an isolated pair of neutral Cl and Hf atoms, lowest electronic state found, relative to the separate atoms by scalar-relativistic r2SCAN (remark: not checked against measurements) => interaction energy at a separation of 0.3 Å 7159.3 eV, interaction energy at a separation of 0.35 Å 4779.0 eV, interaction energy at a separation of 0.4 Å 3308.2 eV, interaction energy at a separation of 0.45 Å 2332.1 eV, interaction energy at a separation of 0.5 Å 1667.0 eV, interaction energy at a separation of 0.6 Å 906.2 eV
an isolated pair of neutral Ni and Pb atoms, lowest electronic state found, relative to the separate atoms by scalar-relativistic LDA (remark: not checked against measurements; lacks spin-orbit coupling, which matters here) => interaction energy at a separation of 1.6 Å 8.451 eV, interaction energy at a separation of 1.8 Å 0.281 eV, interaction energy at a separation of 2 Å -2.859 eV, interaction energy at a separation of 2.2 Å -3.817 eV
an isolated pair of neutral Cs and Hf atoms, lowest electronic state found, relative to the separate atoms by scalar-relativistic MP2 (remark: not checked against measurements; lacks spin-orbit coupling, which matters here) => interaction energy at a separation of 1.2 Å 138.6 eV, interaction energy at a separation of 1.3 Å 95.13 eV, interaction energy at a separation of 1.4 Å 65.43 eV, interaction energy at a separation of 1.5 Å 45.06 eV, interaction energy at a separation of 1.6 Å 31.30 eV, interaction energy at a separation of 1.8 Å 14.99 eV
an isolated pair of neutral Mo and Pb atoms, lowest electronic state found, relative to the separate atoms by scalar-relativistic LDA (remark: not checked against measurements; lacks spin-orbit coupling, which matters here) => interaction energy at a separation of 1.8 Å 8.376 eV, interaction energy at a separation of 2 Å 1.611 eV, interaction energy at a separation of 2.2 Å -1.121 eV, interaction energy at a separation of 2.4 Å -2.050 eV, interaction energy at a separation of 2.6 Å -2.412 eV
pair of neutral C and P atoms in vacuum, lowest electronic state found, relative to the separated-atom limit by scalar-relativistic PBE0 (remark: not checked against measurements) => interaction energy at a separation of 0.7 Å 95.93 eV, interaction energy at a separation of 0.8 Å 61.43 eV, interaction energy at a separation of 0.9 Å 36.09 eV, interaction energy at a separation of 1 Å 18.81 eV, interaction energy at a separation of 1.1 Å 7.759 eV, interaction energy at a separation of 1.2 Å 1.090 eV
pair of neutral Sc and Zr atoms in vacuum, lowest electronic state found, relative to the separated-atom limit by scalar-relativistic CCSD(T) (remark: not checked against measurements) => interaction energy at a separation of 1.5 Å 13.07 eV, interaction energy at a separation of 1.6 Å 7.562 eV, interaction energy at a separation of 1.8 Å 1.949 eV, interaction energy at a separation of 2 Å -0.332 eV, interaction energy at a separation of 2.2 Å -0.506 eV
pair of neutral Xe and Ba atoms in vacuum, lowest electronic state found, relative to the separated-atom limit by scalar-relativistic PBE0 (remark: not checked against measurements) => interaction energy at a separation of 2.4 Å 4.311 eV, interaction energy at a separation of 2.6 Å 2.319 eV, interaction energy at a separation of 2.8 Å 1.267 eV, interaction energy at a separation of 3 Å 0.720 eV, interaction energy at a separation of 3.25 Å 0.387 eV, interaction energy at a separation of 3.5 Å 0.228 eV
pair of neutral Br and Sr atoms in vacuum, lowest electronic state found, relative to the separated-atom limit by scalar-relativistic PBE0 (remark: not checked against measurements) => interaction energy at a separation of 0.7 Å 661.6 eV, interaction energy at a separation of 0.8 Å 411.1 eV, interaction energy at a separation of 0.9 Å 269.3 eV, interaction energy at a separation of 1 Å 181.0 eV, interaction energy at a separation of 1.1 Å 122.8 eV, interaction energy at a separation of 1.2 Å 84.29 eV